{"formula": "C11b tungsten disilicide(110) surface", "case": "20.4 Å film", "xc": "DFT-PBEsol", "DOS near EF (about ±0.2 eV) [states/eV per atom]": 0.333}
{"formula": "orthorhombic VSc5ZrTe2", "sg": "Amm2", "xc": "DFT-r2SCAN", "DOS near EF (about ±0.4 eV) [states/eV per atom]": 0.659, "formation energy referenced to the P-62m phases of Zr6VTe2 and Sc6VTe2 [meV atom⁻¹]": -23.03}